formula & symmetry & case & functional & remark & result & experimental value \\
\hline
Ge$_2$Te$_3$ & #162 & neutral Te vacancy (VTe) & r2SCAN+rVV10 & - & change in total supercell magnetisation on introducing a vacancy 0.00 μB & - \\
barium platinum silicide (BaPtSi$_3$) & #107 & - & r2SCAN & +0.96 eV on another face & difference in adsorption energy (H minus CO) at the r2SCAN level 0.57 eV & - \\
ilmenite BiNaO$_3$ & - & - & r2SCAN, averaged at 300 K, over all directions & - & average hole effective mass 12.62 m0 & - \\
WTe$_3$O$_{12}$ & #2 & - & r2SCAN+rVV10 & - & ε$_{STH}$ − ε$_{VBM}$ 1.74 eV; self-trapped hole (STH) binding energy 0.58 eV & - \\
CoCaOSe & #186 & - & r2SCAN+rVV10 & - & maximum on-site magnetic moment 2.13 μB; μ_0M_s 0.00 T; energy of the lowest non-ferromagnetic order relative to the ferromagnetic state -55 meV per magnetic atom & - \\
D03 Fe3Ga & Fm-3m & (211) surface & r2SCAN & - & surface energy per unit area 2.0 J/m² & - \\
ordered BaSr$_{0.125}$Ca$_{0.875}$MoF$_7$ & #1 & - & r2SCAN+U & - & bulk modulus K 49 GPa & - \\
BaIn$_4$ intermetallic & #139 & (103) face & r2SCAN & - & workfunction 3.8 eV & - \\
strontium yttrium scandium telluride (SrYScTe$_4$) & #62 & (100) face, against: water & r2SCAN+rVV10 & - & ionisation energy I at the semilocal level 4.32 eV; electron affinity at the semilocal level 3.61 eV & - \\
La3SiCl3 & I4132 & (110) surface & r2SCAN & - & r2SCAN E$_{ads}$(CH$_4$, molecular) -0.25 eV & - \\
HfSi$_2$O$_6$ & #15 & - & HSE06 with spin-orbit coupling & - & E$_g$,dir − E$_g$ (HSE06+SOC) 0.09 eV; HSE06 energy gap without minus with spin-orbit interaction 0.01 eV & - \\
ScAsTe & #62 & (210) face & r2SCAN & - & surface energy per unit area 0.7 J/m² & - \\
SrYCuTe3 & Pnma & - & r2SCAN+rVV10 & - & magnetization M 0.0 μB per atom & - \\
chalcopyrite CuBSe$_2$ & #122 & - & HSE06+D3 & - & enthalpy of formation -0.2 eV per atom & - \\
SmNi2P2 & I4/mmm & - & r2SCAN & - & cell volume per atom 14 A^3/atom & - \\
In$_2$Ag$_2$GeS$_6$ & #9 & - & DD-r2SCANH with spin-orbit coupling & - & minimum direct energy gap less the fundamental gap with the dielectric-dependent hybrid DD-r²SCANH 0.00 eV & - \\
NaMg$_3$Al$_8$ intermetallic & #156 & (0001) face & RPBE & on the first side of (0001), nearest to Al and Mg & activation barrier E$_a$ for dissociating gaseous H$_2$ on the surface, calculated with the RPBE functional 1.01 eV; H$_2$ dissociation TS energy (RPBE) 1.01 eV & - \\
zirconium tin oxide (ZrSn$_2$O$_6$) & #162 & start: r²SCAN & GW (G₀W₀@r2SCAN) & - & computed energy band gap 5.5 eV & - \\
rubidium tin telluride (Rb$_2$Sn$_2$Te$_3$) & #15 & - & HSE06 & - & computed energy band gap 1.0 eV & - \\
double perovskite ScNaCs$_2$Br$_6$ & - & - & r2SCAN+rVV10 & - & ε$_{STH}$ − ε$_{VBM}$ 1.96 eV; self-trapped hole (STH) binding energy 0.586 eV & - \\
PdCaTeO$_6$ & #163 & - & HSE06 with spin-orbit coupling & - & E$_g$,dir − E$_g$ (HSE06+SOC) 0.00 eV; HSE06 energy gap without minus with spin-orbit interaction 0.01 eV & - \\
Rh$_3$Pt intermetallic & #139 & - & r2SCAN & - & shear modulus of elasticity 143 GPa; modulus of elasticity 366 GPa & - \\
Hf$_2$VAl$_3$ intermetallic & #166 & - & r2SCAN & - & crystallographic density D$_x$ 7.80 g/cm^3; signed distance to the hull of all other phases (positive above) -39 meV per atom; E$_{coh}$ 5.18 eV per atom; electronic DOS g(E$_F$) 0.26 per eV per atom & - \\
alpha-Ta2C & P-3m1 & - & LDA & - & crystallographic density D$_x$ 15.49 g/cm^3; signed distance to the hull of all other phases (positive above) -80 meV per atom; electronic DOS g(E$_F$) 0.21 per eV per atom & density 15.1 g/cm³ (298 K) \\